DFT results

HLE17 predicts that a selenium dopant on a sulfur site (next to 1 In, 2 Mg and 1 Sc) in MgScInS4 (space group Imma, No. 74) (1 out of 16) has a calculated widest gap near the Fermi level of 1.086 eV and a calculated gap between filled and empty levels of 1.086 eV.